Task: estimate the PBEsol result for IrPtNi2Si2 (space group P4mm).
Answer: c33 414.1 GPa, c44 79.86 GPa, Poisson's ratio from the Hill-averaged bulk and shear moduli 0.358, longitudinal sound velocity vl (polycrystalline) 5.314 km/s, isotropic aggregate VS 2.502 km/s and θD from the mean sound velocity 363.0 K

Q: What does PET-OMAD-S (machine-learned potential) give for W3P2N (space group R32)?
A: The formation energy is -0.25 eV atom⁻¹.

Q: What does r2SCAN give for TaRu2Al (space group Fm-3m) (on the lattice of TaCo2Al)?
A: The N(E) within ~0.2 eV of EF is 0.032 states/eV per atom.

Task: estimate the PET-OMAD-S (machine-learned potential) result for ordered BaAl1.5Ga0.5Te4 (space group P-42m).
Answer: polycrystalline shear modulus in the Voigt-Reuss-Hill approximation 14.25 GPa, E_VRH 35.73 GPa, highest zone-center phonon frequency of the computed cell 342.8 cm^-1, formation energy referenced to the P4/nbm phases of BaAl2Te4 and BaGa2Te4 -0.187 meV atom⁻¹, Poisson's ratio from the Hill-averaged bulk and shear moduli 0.253 and longitudinal sound velocity vl (polycrystalline) 2.916 km/s

Task: estimate the r2SCAN result for orthorhombic perovskite LaYO3 (-1.2% biaxial strain in the (001) plane) (remark: without LO-TO splitting).
Answer: top zone-centre optical mode 618 cm^-1

Task: estimate the r2SCAN result for BaRh (space group P63/mmc).
Answer: N(E) within ~0.2 eV of EF 0.574 states/eV per atom and mean Fermi speed 5.689 10⁵ m/s

Q: What does PBEsol give for MoP2 (space group C2/m)?
A: The lowest optical phonon frequency at Γ (imaginary shown as negative) is 186.0 cm^-1.

Q: What does mBEEF give for Mg4BiSbAs2O12 (space group Amm2)?
A: The electron effective mass m* is 0.86 m0.

Q: What does PBEsol+DMFT give for HfNb2Pt (space group P42/mmc) (on the lattice of TiNb2Pt)?
A: The largest screened d-shell local moment in the paramagnetic phase is 0.104 μ_B, the max. instantaneous d moment is 1.730 μ_B and the quasiparticle mass enhancement is 1.079.

Task: estimate the r²SCAN+D3(BJ)-ATM result for LaNaOSe (space group P4/nmm).
Answer: ε(0) 16.9

Task: estimate the PBEsol result for ordered Mg0.2Zn0.8S0.2Te0.8 (space group I-4).
Answer: θD from the mean sound velocity 229.9 K

Task: estimate the r²SCAN+SOC result for CaCu2Sn (space group P4/mmm).
Answer: calculated bandgap 0.00 eV

Q: What does HISS give for Ta2CuRuNi2Ga2 (space group C222)?
A: The average volume per atom is 13.6 Å³ per atom.

Task: estimate the PBEsol result for Sc2SnC (space group R-3m).
Answer: average volume per atom 17.8 Å³ per atom

Task: estimate the MVS result for Mg2SiO4 (space group I-42d).
Answer: calculated bandgap 5.65 eV
Experiment gives Mg2SiO4 (forsterite, Pnma) a band gap of 8.7 eV (300 K, normal-incidence specular reflectance).

Q: What does LDA give for ScZrN (space group P-6m2)?
A: The N(E) within ~0.2 eV of EF is 0.359 states/eV per atom.